{"compound": "NiCoTeO6", "space_group": "P4_2nm", "method": "r2SCAN+U shifted to the HSE06 gap", "computed absorption edge offset above E_g [eV]": 0.20, "absorption threshold for vertical transitions at α = 10 μm⁻¹ [eV]": 1.03, "linear absorption coefficient (direct transitions, 589 nm) [per μm]": 48, "ideal solar cell efficiency η (thickness L = 0.5 μm, direct absorption) [%]": 21.9}
{"compound": "CuRhSiS4", "space_group": "Imma", "method": "r2SCAN shifted to the HSE06 gap", "computed absorption edge offset above E_g [eV]": 0.08, "absorption threshold for vertical transitions at α = 10 μm⁻¹ [eV]": 2.37, "linear absorption coefficient (direct transitions, 589 nm) [per μm]": 5.5, "ideal solar cell efficiency η (thickness L = 0.5 μm, direct absorption) [%]": 24.5}